Simulation summary

Within HISS, a Ga dangling bond with three N back-bonds plus an added Br atom near the interface between Si3N4 and the polar faces of GaN (0.6 Å from the Si3N4/Ga-face GaN(0001) interface (interface 1), on the GaN side) (remark: one site in one model; the site was built around H, so may be tight; a lower structure may be missing; the passivant also bonds to other atoms; not checked against measurements) is found to have an E_pass (vs. Br2 molecules, E_F at GaN midgap, exothermic if negative) of -0.07 eV and a passivation energy E_pass (HBr in, 1/2 H2 out, negative = exothermic) at midgap Fermi level of GaN of 0.50 eV. Within r2SCAN, a Si dangling bond (backed by three Si, a model of the Pb1 centre) with added Br near the interface of Si(001)/Si4O5N2 interface (located in Si, interface 2 at a distance of 1.1 Å) (remark: one site in one model; the site was built around H, so may be tight; a lower structure may be missing; not checked against measurements) is found to have a passivation reaction energy ΔE_r (products minus reactants, Br2 molecules as the atom reservoir, E_F at mid-gap of Si) of -0.45 eV and a passivation reaction energy ΔE_r (products minus reactants, HBr source, 1/2 H2 by-product, E_F at mid-gap of Si) of 0.08 eV.